Computed values

Compound, Space group, System, Theory, Remark, Result
orthorhombic GePN3, "Amm2, #38", -, DFT (PBE), -, mh* (harmonic average over directions) 0.856 m_0
monoclinic InGa2Al3N6 (indium gallium aluminum nitride), "Cm, #8", -, DFT (PBE), doubtful, mh* (harmonic average over directions) 0.692 m_0
MgGeO3, R32, -0.8% biaxial strain in the (11-20) plane, r2SCAN meta-GGA, doubtful, mh* (harmonic average over directions) 2.484 m_0
SiF4, -, sheet, DFT-LDA, doubtful, mh* (harmonic average over directions) 4.592 m_0
tetragonal Ag2AlInTe4 (silver aluminum indium telluride), "I-4, #82", -, r2SCAN meta-GGA, -, mh* (harmonic average over directions) 0.268 m_0
rhombohedral ScBi2AlO6 (scandium bismuth aluminum oxide), "R3, #146", -, DFT (PBE), doubtful, mh* (harmonic average over directions) 1.971 m_0
monoclinic PbGeBr4, "C2/m, #12", on the lattice of PbGeCl4, DFT (PBE), doubtful, mh* (harmonic average over directions) 0.883 m_0
trigonal B2NP, "P3m1, #156", -, DFT (PBE), -, mh* (harmonic average over directions) 0.328 m_0; Voigt–Reuss–Hill shear modulus 185.3 GPa; VRH Young's modulus 431.4 GPa; elastic stiffness coefficient c11 444.1 GPa; elastic stiffness coefficient c12 94.30 GPa
monoclinic InAl2BN4, "Pm, #6", -, DFT (PBEsol), -, mh* (harmonic average over directions) 0.757 m_0
rhombohedral NaScF4 (sodium scandium fluoride), "R-3m, #166", -, DFT (PBE), doubtful, mh* (harmonic average over directions) 2.880 m_0
rhombohedral InGaZnO4 (indium gallium zinc oxide), "R3m, #160", -3% uniaxial strain along [0001], DFT (PBE), doubtful, mh* (harmonic average over directions) 1.803 m_0
rhombohedral NaInO2 (sodium indium oxide), "R-3m, #166", "+2.4% biaxial strain in the (0001) plane, other dimensions held", DFT (PBEsol), doubtful, mh* (harmonic average over directions) 2.553 m_0
tetragonal AgCu2I3 (silver copper iodide), "I-4m2, #119", -, DFT (PBEsol), -, mh* (harmonic average over directions) 0.361 m_0
monoclinic ScGaAl6N8 (scandium gallium aluminum nitride), "C2/m, #12", +0.75% biaxial strain in the (100) plane, DFT (PBEsol), -, mh* (harmonic average over directions) 0.522 m_0; ΔE vs. the undeformed cell 1.284 meV atom⁻¹; average of the two in-plane principal stresses (tension taken as positive) 3.198 GPa
monoclinic Zr3Si3N8, "Pm, #6", on the lattice of Ge3Si3N8, DFT (PBE), -, mh* (harmonic average over directions) 0.760 m_0
CdI2-type MgI2, "P-3m1, #164", +1% biaxial strain in the (0001) plane, DFT-LDA, -, mh* (harmonic average over directions) 0.499 m_0; ΔE vs. the undeformed cell 1.221 meV atom⁻¹; average of the two in-plane principal stresses (tension taken as positive) 0.603 GPa